Calculated properties

At the MGGAC level, Al$_{5}$P$_{4}$Sb (I$\bar{4}$) ((001)-plane biaxial strain: -4.5%, cell clamped out of plane) shows a calculated minimum direct band gap of 2.000 eV.

According to TASK, SnGeSeTe (R3m) has an orientationally averaged effective hole mass (harmonic average) of 0.476 m₀.

According to GW (G₀W₀@HSE06), HgSc2Se2Te2 (C2, #5) has a calculated minimum direct band gap of 2.632 eV.

According to PET-OMAD-S (machine-learned potential), CdAl$_{4}$N$_{4}$Te (R3m) (remark: without LO-TO splitting) has a highest phonon wavenumber at q = 0 (without LO–TO splitting) of 730 cm-1.

According to PBEsol, Al2InGa2As5 (Cm) (+2.4% biaxial strain in the (010) plane, other dimensions held) has a lowest Γ-point phonon frequency excluding acoustic modes (imaginary reported as negative) of 53.72 cm-1.

At the r²SCAN level, BaAuH$_{3}$ (R3m) shows an orientationally averaged effective hole mass (harmonic average) of 1.241 m₀.

According to r²SCAN+rVV10, Ni$_{3}$S (Cmcm) has an electronic DOS in a window of about ±0.2 eV centered on the Fermi energy of 0.821 states/eV per atom.

At the r²SCAN level, Cu$_{2}$ThSb$_{2}$ (P$\bar{3}$m1) shows a mean atomic volume of 23.6 Å³/atom.